Simulation summary

NaHgAs (F-43m) / r2SCAN+rVV10 / cell volume per atom: 23 Å³/atom
triclinic Nb$_3$O$_6$Y (P1) / r2SCAN / total magnetic moment per atom: 0.0 μB/atom
orthorhombic Bi$_3$V (Cmce), double counting: fixed, bands: r2scan, kelvin: 600 / r2SCAN+DMFT at 600 K with a fixed double counting, paramagnetic / DMFT gap in the paramagnetic phase: 0.0 eV / DMFT mass enhancement: 1.45 / DMFT Sommerfeld coefficient per mole of formula units: 6.7 mJ/(mol K²) / largest long-time local moment (z component, paramagnetic DMFT): 0.78 μB / max. local √⟨m_z²⟩ (DMFT): 2.14 μB
Lu3InC (Pm-3m) / PBEsol / bulk modulus: 94 GPa
alpha-As2Te3 (C2/m), temperature: 300 / Boltzmann equation in PET-MAD, on a structure that the potential relaxed and DFT didn't / off-diagonal share of the lattice thermal conductivity at room temperature in an MLIP-based BTE calculation: 6.40 % / four-phonon scattering fraction for heat-carrying phonons at room temperature (BTE, MLIP): 9.9 % / cutoff MFP giving half of the total lattice thermal conductivity at room temperature by the BTE with a machine-learned force field: 10.9 nm / BTE-calculated a-axis lattice thermal conductivity κ$_L$ at room temperature using a machine learning potential (MLP): 0.41 W/m-K / κ$_L$ along b at room temperature (BTE, MLIP): 2.93 W/m-K / phonon thermal conductivity along the c axis at room temperature from the BTE with an ML potential: 0.62 W/m-K; vs experiment: thermal conductivity = 0.025 W/(cm K), or 2.5 W/(m K) (300 K, lattice part), thermal conductivity = 2.5 W/(m K) (298 K)
MoNi4P (Pnma) / r2SCAN / total magnetic moment per atom: 0.2 μB/atom
orthorhombic MnNiO$_3$ (Pnna) / r2SCAN+U / heat of formation: -1.5 eV/atom
monoclinic C$_2$LaSc (P2$_1$/m) / r2SCAN+rVV10 / density ρ: 4.39 g cm⁻³ / energy above the lowest-energy combination of other phases: 131 meV/atom / E$_{coh}$: 6.30 eV/atom / density of states at the Fermi level: 0.28 per eV per atom
Mg3AgSb3 (P3m1) / r2SCAN+rVV10 / cell volume per atom: 25 Å³/atom
monoclinic Au$_3$Sb$_4$ (P2/m), spin-unpolarized / r2SCAN+rVV10 / cell volume per atom: 25 Å³/atom
monoclinic Ni$_3$Pd$_{13}$Te$_2$ (C2/m) / r2SCAN / density ρ: 11.04 g cm⁻³ / energy above the lowest-energy combination of other phases: 33 meV/atom / E$_{coh}$: 4.10 eV/atom / density of states at the Fermi level: 0.59 per eV per atom
Cu3Au-type Ir$_3$Zr / r2SCAN / density ρ: 17.92 g cm⁻³ / energy above the lowest-energy combination of other phases: -129 meV/atom / E$_{coh}$: 7.57 eV/atom / density of states at the Fermi level: 0.63 per eV per atom
triclinic Mg$_3$O$_{19}$Pd$_5$Ti$_3$ (P$\bar{1}$) / r2SCAN+U / density ρ: 5.25 g cm⁻³ / energy above the lowest-energy combination of other phases: 45 meV/atom
tetragonal CuPdTe$_3$ (P4/nmm) / r2SCAN+rVV10 / cell volume per atom: 24 Å³/atom
KZn2Po2 (P-1) / r2SCAN / density ρ: 5.89 g cm⁻³ / energy above the lowest-energy combination of other phases: 99 meV/atom / E$_{coh}$: 2.09 eV/atom
hexagonal MgMo$_3$N$_6$V (P6$_3$22) / PBEsol / bulk modulus: 265 GPa